DFT results

crystal & case & theory & remark & result \\
\hline
α-cristobalite SiO2(101) with 4.9 single silanols per nm² & etch step (*O)3Si(OH) + HF(g) → (*O)2SiF(OH) + *OH (HF breaking the Si-O back bond, with a neighbouring group of the surface as the proton's relay), 1.63 nm² cell & ωB97M-V//r2SCAN+rVV10 & r2SCAN+rVV10 missed its lab check on barriers; a lower path may exist & activation barrier (from the adsorbed state) 2.17 eV; transition-state energy (relative to the separated reactants) 1.54 eV; reverse barrier 1.30 eV \\
Si(100)-(2×1):H with one H per dimer atom & reaction Mo(MeCp)(CO)2(NO) → Mo(MeCp)(CO)(NO)* + CO (Mo(MeCp)(CO)2(NO) = dicarbonyl(methylcyclopentadienyl)(nitrosyl)molybdenum), cell footprint 1.18 nm² & rev-vdW-DF2//r2SCAN+rVV10 & r2SCAN+rVV10 missed its lab check on barriers & activation barrier (from the adsorbed state) 1.49 eV; transition-state energy (relative to the separated reactants) 0.96 eV \\
bare Mo(110) & reaction Mo(PhEt)2 → Mo(PhEt)* + PhEt* (Mo(PhEt)2 = bis(ethylbenzene)molybdenum), 1.12 nm² cell & optB88-vdW//r2SCAN+rVV10 & r2SCAN+rVV10 missed its lab check on barriers; a higher saddle may lie on the way; crowded by its periodic images; the adsorbed molecule has a nearly broken bond; the saddle may be that of another motion & activation barrier (from the adsorbed state) 0.30 eV \\
GaN(10$\bar{1}$0), outermost Ga atoms each bonded to one NH$_{2}$, outermost N atoms each bonded to one H & reaction N-GaMe2* + H → N-GaMe* + CH4 (ligand's removal by a hydrogen atom; following N-H* + GaMe3 → N-GaMe2* + CH4; the grafted Ga is bonded to one N and one NH2 of the surface), cell cross-section 0.99 nm² parallel to the surface & r2SCAN+rVV10 & not checked against measurements; a higher saddle may lie on the way; a lower path may exist; the saddle covers only part of the step; the saddle may be that of another motion & activation barrier (from the adsorbed state) 0.70 eV; transition-state energy (relative to the separated reactants) 0.79 eV; reverse barrier (from the adsorbed products) 2.28 eV; overall barrier (largest rise from any state to a later one, desorption included) 0.79 eV \\
amorphous Si3N4 with 4.3 NH2 and 4.3 NH per nm² & reaction NH2* + OctSH → C8H17S* + NH3 (OctSH = 1-octanethiol), 2.33 nm² cell & optB88-vdW//r2SCAN+rVV10 & r2SCAN+rVV10 missed its lab check on barriers; its edge-sharing tetrahedra may be unusually reactive; one patch of a glass that a learned potential made; the slab has a lower form & activation barrier (from the adsorbed state) 1.08 eV; transition-state energy (relative to the separated reactants) -0.15 eV \\
AlN(10-10), with one NH2 on each top Al and one H on each top N & reaction N-AlMe2* + NH3 → N-AlMe(NH2)* + CH4 (co-reactant's ligand exchange; following N-H* + AlMe3 → N-AlMe2* + CH4; the grafted Al is bonded to one N and one NH2 of the surface), 0.93 nm² cell & HSE06-D3(BJ)//r2SCAN+rVV10 & r2SCAN+rVV10 missed its lab check on barriers; a higher saddle may lie on the way & activation barrier (from the adsorbed state) 1.72 eV; transition-state energy (relative to the separated reactants) 1.34 eV; reverse barrier (from the adsorbed products) 1.97 eV \\
clean (110) surface of In$_{0.5}$Ga$_{0.5}$As & reaction PH3(g) → PH2* + H* (dissociative adsorption; PH2 goes to the Ga atom and H to the As atom) at two bonded surface atoms (bare Ga and bare As), cell cross-section 1.46 nm² parallel to the surface & r2SCAN+rVV10 & this method missed its lab check on barriers; one random arrangement of the alloy & activation barrier (from the adsorbed state) 1.33 eV; transition-state energy (relative to the separated reactants) 0.57 eV; reverse barrier 1.08 eV \\
(0001)-oriented LaF$_{3}$ surface & ligand transfer F* + SiHCl(CH3)2 → Cl* + SiHF(CH3)2, which hands Cl to a top La atom (originally bonded to 9 F), simulation cell with a 1.33 nm² cross-section parallel to the surface & HSE06-D3(BJ)//r2SCAN+rVV10 & r2SCAN+rVV10 missed its lab check on barriers & activation barrier (from the adsorbed state) 0.57 eV; transition-state energy (relative to the separated reactants) -0.10 eV; reverse barrier (from the adsorbed products) 0.26 eV \\
a-Al$_{2}$O$_{3}$ slab with 7.2 surface OH per nm² & reaction OH* + triazole → C2H2N3* + H2O (triazole = 1,2,4-triazole), cell footprint 1.11 nm² & rev-vdW-DF2//r2SCAN+rVV10 & r2SCAN+rVV10 missed its lab check on barriers; a lower path may exist; includes a surface proton's move; one patch of a glass that a learned potential made; other bonds change too; the slab has a lower form & activation barrier (from the adsorbed state) 1.21 eV \\
clean silicon (001) surface with a 2×1 reconstruction & reaction GeH4(g) → GeH3* + H* (dissociative adsorption; GeH3 goes to the Ge atom and H to the Si atom) at neighbouring atoms of two dimers in one row (bare Si and bare Ge), cell cross-section 2.36 nm² parallel to the surface & HSE06-D3(BJ)//r2SCAN+rVV10 & r2SCAN+rVV10 missed its lab check on barriers; a state with two lone dangling bonds may have a lower, spin-polarized form & activation barrier (from the adsorbed state) 0.62 eV; transition-state energy (relative to the separated reactants) 0.04 eV; reverse barrier 2.00 eV; overall barrier (largest rise from any state to a later one) 0.62 eV \\
amorphous TiO2 with 4.1 OH per nm² & reaction O-H* + RuCp2 → O-Ru(C5H5)* + CpH (RuCp2 = bis(cyclopentadienyl)ruthenium), 1.46 nm² cell & optB88-vdW//r2SCAN+rVV10 & r2SCAN+rVV10 missed its lab check on barriers; one patch of a glass that a learned potential made & activation barrier (from the adsorbed state) 1.44 eV; transition-state energy (relative to the separated reactants) 0.25 eV \\
bare TiN(100) & reaction [C5H4N]* + Ru(dmbd)(CO)3 → [C5H4N]Ru(dmbd)(CO)2* + CO (Ru(dmbd)(CO)3 = tricarbonyl(2,3-dimethylbutadiene)ruthenium) at a full inhibitor layer of pyridine (bound by pyridine → C5H4N* + ½ H2; 4.5 per nm²), 1.78 nm² cell & rev-vdW-DF2//r2SCAN+rVV10 & not checked against measurements; a structure isn't fully relaxed; from a constrained structure, not a true saddle; its electronic state is in doubt & activation barrier (from the adsorbed state) 6.31 eV \\
Cu$_{2}$O(100) with a bridging OH density of 5.6 nm⁻², as a model of the native oxide on Cu & reaction O-H* + MoCl5 → O-MoCl4* + HCl at a full inhibitor layer of aniline (bound by aniline + OH* → C6H6N* + H2O; 4.2 per nm²), less one molecule per cell,, cell footprint 1.43 nm² & rev-vdW-DF2//r2SCAN+rVV10 & not checked against measurements; an unconfirmed saddle; the adsorbed precursor is ionized, so this holds only at about one per cell & activation barrier (from the adsorbed state) 1.20 eV \\
clean W(110) & reaction HfCp2Cl2 → C10H9Cl2Hf* + H* (by C-H scission; HfCp2Cl2 = dichlorobis(cyclopentadienyl)hafnium) at a full inhibitor layer of acetic acid (bound by AcOH → C2H3O2* + ½ H2; 7.4 per nm²), less one molecule per cell,, cell footprint 1.48 nm² & rev-vdW-DF2//r2SCAN+rVV10 & not checked against measurements; from a constrained structure, not a true saddle; its electronic state is in doubt & activation barrier (from the adsorbed state) 4.55 eV \\
hydroxylated monoclinic HfO2(-111), with 2.3 terminal OH and 2.3 bridging OH per nm² & reaction O-H* + AlCl3 → O-AlCl2* + HCl (first ligand exchange), calculated in a cell of 1.31 square nanometers & HSE06-D3(BJ)//r2SCAN+rVV10 & r2SCAN+rVV10 missed its lab check on barriers; other bonds change too; the saddle covers only part of the step; the saddle may be that of another motion & activation barrier (from the start of the path) 0.01 eV; transition-state energy (relative to the separated reactants) -2.29 eV; overall barrier (largest rise from any state to a later one, desorption included) 1.40 eV \\
Si(001) 2×1 surface without co-adsorbates & reaction Cl* + H* → HCl(g) (recombinative desorption) at neighbouring atoms of two dimers in one row (Si-Cl and C-H), cell cross-section 2.36 nm² parallel to the surface & HSE06-D3(BJ)//r2SCAN+rVV10 & r2SCAN+rVV10 missed its lab check on barriers; a higher saddle may lie on the way; a state with two lone dangling bonds may have a lower, spin-polarized form; other bonds change too; the surface rearranged as it relaxed & activation barrier 2.62 eV; reverse barrier (from the adsorbed products) 0.06 eV; overall barrier (largest rise from any state to a later one, desorption included) 2.85 eV \\
H/Ge(001)-(2×1), H-covered everywhere but the reaction site & reaction GeH3* + H* → GeH2* + H2(g) (elimination from an adsorbed fragment; the group's H leaves with the other site's H) at the two atoms of one dimer (Ge-GeH3 and Ge-H), cell cross-section 2.56 nm² parallel to the surface & HSE06-D3(BJ)//r2SCAN+rVV10 & not checked against measurements; a lower path may exist; may be too high, as the path was followed without spin & activation barrier 2.06 eV \\
clean Co(0001) & reaction MoCl5 → MoCl5* (between the inhibitors) at a full inhibitor layer of acetic acid (bound by AcOH → C2H3O2* + ½ H2; 6.8 per nm²), less one molecule per cell,, cell footprint 1.47 nm² & optB88-vdW//r2SCAN+rVV10 & not checked against measurements; the adsorbed precursor is ionized, so this holds only at about one per cell; the inhibitors move aside, over an unknown barrier; the top may be a constrained point on the way into the layer & activation barrier (from the adsorbed state) 0.18 eV \\
pristine ($\bar{1}$11) facet of monoclinic-phase ZrO$_{2}$ & etch step CH2F2(g) → CH2F (on 1 O) + F (on 1 Zr) (CH2F2 breaking its C-F bond), computational cell spanning 1.33 nm² in the surface plane & r2SCAN+rVV10 & not checked against measurements & activation barrier (from the adsorbed state) 1.40 eV; transition-state energy (relative to the separated reactants) 0.57 eV; reverse barrier 2.69 eV; overall barrier (largest rise from any state to a later one) 1.40 eV \\
amorphous-phase Hf$_{2}$Si$_{2}$O$_{5}$N$_{2}$ & reaction Si-N + H2O → Si-OH + H-N of one molecule with one Si-N bond, for one typical Si–N bond of length 1.7 Å, Si bound to 2 O and 2 N, departing N bound to 3 Si, Si–N–Si angles of 122° and 123° to this bond & PBE0-D3(BJ) on r2SCAN+rVV10 geometries & barely checked against measurements; a learned potential made the glass; other bonds change too; probably about 0.2 eV too low, to judge by coupled cluster on molecules; the search is unsure in glasses with a metal; the highest of 2 saddles; includes the molecule's move from another atom, where it may react more easily; the attacked bond doesn't fully break; a higher saddle may lie on the way & activation barrier (from the molecule's lowest state beside the bond) 2.74 eV \\
a-Ta$_{2}$O$_{5}$ slab with 4.7 surface OH per nm² & reaction O-H* + HfCp2Cl2 → O-Hf(C5H5)2Cl* + HCl (HfCp2Cl2 = dichlorobis(cyclopentadienyl)hafnium), cell footprint 1.27 nm² & optB88-vdW//r2SCAN+rVV10 & r2SCAN+rVV10 missed its lab check on barriers; one patch of a glass that a learned potential made; the slab has a lower form & activation barrier (from the adsorbed state) 0.70 eV; transition-state energy (relative to the separated reactants) -0.89 eV \\
clean Cu(111) & reaction benzaldehyde → C7H5O* + H* (by C-H scission), cell footprint 0.88 nm² & RPBE//r2SCAN+rVV10 & r2SCAN+rVV10 missed its lab check on barriers & activation barrier (from the adsorbed state) 0.36 eV; transition-state energy (relative to the separated reactants) 1.88 eV \\
amorphous-phase Y$_{2}$Si$_{2}$O$_{7}$ & reaction Si-O + H2O → Si-OH + H-O of one molecule with one Si-O bond, at one 1.57 Å bond chosen for a low-energy saddle point, where the Si under attack has 4 O neighbours and the leaving O has 1 Si and 1 Y, its other bond lying at 139° to this one & r2SCAN on r2SCAN+rVV10 geometries & barely checked against measurements; a learned potential made the glass; other bonds change too; probably about 0.2 eV too low, to judge by coupled cluster on molecules; the search is unsure in glasses with a metal; the highest of 2 saddles; includes the molecule's move from another atom, where it may react more easily; the attacked bond doesn't fully break; a higher saddle may lie on the way & activation barrier (from the molecule's lowest state beside the bond) 1.05 eV \\
a-InGaZnO$_{4}$ slab with 6.9 surface OH per nm² & reaction C4H9S* + H* → BuSH at a full inhibitor layer of butanethiol (bound by BuSH + OH* → C4H9S* + H2O; 5.2 per nm²), cell footprint 1.16 nm² & HSE06-D3(BJ)//r2SCAN+rVV10 & r2SCAN+rVV10 missed its lab check on layers' densities and losses; one patch of a glass that a learned potential made; the slab has a lower form & activation barrier 1.42 eV; reaction energy (to the adsorbed products) 1.24 eV; reaction energy (to the separated products) 2.21 eV; desorption energy of the gaseous product 0.97 eV \\